Compound  System  Functional  Remark  Result
elementary reaction Al(CH3)2ClF(ads) + ZrF3(ads) → Zr(CH3)F3(ads) + Al(CH3)ClF(ads) on the Al-terminated (110) surface of ZrAl3 (D0_23)  -  rev-vdW-DF2  this method missed its lab check; the saddle is only one stage's, and another may be higher; the barrier may be too low, as DFT didn't follow the whole path; DFT didn't follow the whole path  transition-state energy relative to the separately adsorbed reactants 0.92 eV
the reaction NH* + O* → OH* + N* on Al/Cu-terminated θ-CuAl2(101)  -  optB88-vdW//rev-vdW-DF2  the same calculation in rev-vdW-DF2 missed its lab check  transition-state energy relative to the separately adsorbed reactants 1.47 eV
reaction MoO2I2* + B* → MoO2I* + BI* on Mo(321) precovered with 16.2 B per nm²  cell cross-section 1.11 nm^2  RPBE//rev-vdW-DF2  it may split as it lands; the search may have missed a lower arrangement of the layer  transition-state energy relative to the separately adsorbed reactants 0.18 eV
the reaction CHCHCCH(O)CH2CH2CCH* + O* → CHCHCCH(O)CH2CH2CC* + OH* on Rh(100)  -  rev-vdW-DF2  this method missed its lab check  transition-state energy relative to the separately adsorbed reactants 1.23 eV
the reaction MoI4* + Si* → MoI3* + SiI* on Si-terminated Mo3Si(110) precovered with 17.7 Si per nm²  1.35 nm² cell  optB88-vdW//rev-vdW-DF2  the same calculation in rev-vdW-DF2 missed its lab check on clean surfaces' barriers; the surface itself rearranges; the search may have missed a lower arrangement of the layer; the path may rise further; only an estimate, as no saddle converged  transition-state energy relative to the separately adsorbed reactants 0.68 eV; reverse Ea relative to isolated adsorbed products 1.91 eV
the reaction CH2CHCH2O* + O* → CH2CHCHO* + OH* on Ni(111)  -  optB88-vdW//rev-vdW-DF2  the same calculation in rev-vdW-DF2 missed its lab check  transition-state energy relative to the separately adsorbed reactants 1.27 eV
Pt(CH3)2(CO)2* + O* → Pt(CH2)(CH3)(CO)2* + OH* on Pt(111)  -  optB88-vdW//rev-vdW-DF2  the same calculation in rev-vdW-DF2 missed its lab check  transition-state energy relative to the separately adsorbed reactants 1.60 eV
surface step WOCl4* + H* → WOCl3* + HCl* on the Si-terminated (112) surface of tetragonal WSi2 with 7.2 pre-adsorbed H per nm²  cell cross-section 1.24 nm^2  RPBE//rev-vdW-DF2  the layer rearranges into a higher form than its reference, and a lower one may exist; the barrier may be too high, as the path starts above the reactants' lowest state; the barrier may be too low, as DFT didn't follow the whole path; DFT didn't follow the whole path; further bonds break past the saddle  transition-state energy relative to the separately adsorbed reactants 2.08 eV